Computed values

Task: estimate the hybrid DFT (HSE06) result for Cd2SnO4 [Fddd].
Answer: calculated direct band gap 2.142 eV, harmonic average of the effective mass of holes over crystal directions 2.555 m0 and median of the energy distribution of optical transitions 8.225 eV

Q: What does DFT (r2SCAN) give for Co2AlIn [P-3m1] (on the lattice of Rh2AlIn)?
A: The mean density of states in a window of roughly ±0.4 eV centred on E_F is 0.843 states/eV per atom, the spin polarization around the Fermi energy is -39.93 % and the maximum local spin moment is 1.175 Bohr magnetons.

Task: estimate the DFT-PBEsol result for wurtzite beryllium monoxide [P63mc] (shear strain of +5.4% between the [11-20] and [1-100] directions).
Answer: energy relative to the unstrained structure 9.746 meV/atom and τ 8.442 GPa

Q: What does hybrid DFT (HSE06) give for tetragonal Pt3Nb [I4/mmm] (+2.4% isotropic strain within the (001) plane)?
A: The calculated E_g is 0.0 eV.

Task: estimate the PET-OMat-S (machine-learned potential) result for orthorhombic Al2Ga3Zr3 [Pmmm] (-0.75% isotropic strain within the (100) plane).
Answer: cell volume per atom 18 Å^3/atom

Q: What does vdW-DF2 give for hexagonal FeB2 (iron diboride) [P6/mmm] (remark: doubtful: it relaxed to a cell whose proportions differ from the given one's by over 8%)?
A: The B_0 is 216 GPa.

Task: estimate the rMS-RPBEl result for TaNbSbO7F [Amm2].
Answer: ΔE_f -2.2 eV/atom

Q: What does DFT (LDA) give for monoclinic Al5GaP4As2 [Cm] (-1% isotropic strain within the (001) plane)?
A: The CBM effective mass is 0.39 m0.